DFT results

PtGa (P213), holes / r2SCAN + SOC (remark: The undoped crystal's own electrons and holes change the coefficient by 10 μV/K or more up to 10²¹ per cm³ at 300 K, up to 10²¹ at 600 K and up to 10²¹ at 900 K, and the second set's often at heavier doping and lower temperature too. Those values hang on the overlap, and on giving electrons and holes the same relaxation time. HSE06 gives these bands no gap) / Seebeck coefficient at room temperature and a carrier concentration of 1e+18 cm⁻³ 17 μV/K / Seebeck coefficient at room temperature and a carrier concentration of 1e+19 cm⁻³ 17 μV/K / Seebeck coefficient at room temperature and a carrier concentration of 1e+20 cm⁻³ 17 μV/K / Seebeck coefficient at room temperature and a carrier concentration of 1e+21 cm⁻³ 16 μV/K
rhombohedral Ag3Sc3ZrS8 (R-3m, No. 166), conduction electrons / HSE06 + SOC / Seebeck coefficient at room temperature and a carrier concentration of 1e+18 cm⁻³ -595 μV/K / Seebeck coefficient at room temperature and a carrier concentration of 1e+19 cm⁻³ -399 μV/K / Seebeck coefficient at room temperature and a carrier concentration of 1e+20 cm⁻³ -220 μV/K / Seebeck coefficient at room temperature and a carrier concentration of 1e+21 cm⁻³ -104 μV/K
AuAlS2 (R-3m), holes / HSE06 + SOC / Seebeck coefficient at room temperature and a carrier concentration of 1e+18 cm⁻³ 621 μV/K / Seebeck coefficient at room temperature and a carrier concentration of 1e+19 cm⁻³ 424 μV/K / Seebeck coefficient at room temperature and a carrier concentration of 1e+20 cm⁻³ 233 μV/K / Seebeck coefficient at room temperature and a carrier concentration of 1e+21 cm⁻³ 88 μV/K
trigonal Nd2O2(CN2) (P-3m1, No. 164), holes / HSE06 hybrid DFT / Seebeck coefficient at room temperature and a carrier concentration of 1e+18 cm⁻³ 726 μV/K / Seebeck coefficient at room temperature and a carrier concentration of 1e+19 cm⁻³ 528 μV/K / Seebeck coefficient at room temperature and a carrier concentration of 1e+20 cm⁻³ 330 μV/K / Seebeck coefficient at room temperature and a carrier concentration of 1e+21 cm⁻³ 142 μV/K